Simulation summary

## S1 Se1 Ti1, 2D form
rSCAN results
electron affinity: 5.8 eV

## ordered Sn0.5Ge0.5Bi2Te4, 2D form, uniaxially strained in-plane by +2%, normal to a shortest lattice vector, remaining dimensions unchanged
GGA-PBEsol results
remark: doubtful
electron affinity: 5.1 eV

## ordered Hf0.5Zr0.5SSe, 2D form, +1% in-plane biaxial strain
HSE06@PBE results
remark: doubtful
electron affinity: 4.7 eV

## In3 S1 Se2, 2D form
PBEsol+D3(BJ) results
remark: doubtful
electron affinity: 4.4 eV

## potassium bismuth chloride (KBiCl4), 2D form
r²SCAN results
electron affinity: 4.6 eV

## In1 Sb1 Se1 Te2, 2D form, keeping the BiSbSeTe2 lattice
optB88-vdW results
remark: doubtful
electron affinity: 5.0 eV

## Ge1 Sb2 Se4, 2D form, uniaxially strained in-plane by -2%, normal to a shortest lattice vector
rev-vdW-DF2 results
remark: doubtful
electron affinity: 4.9 eV

## S3 Sb2, 2D form
GGA-PBE results
electron affinity: 5.2 eV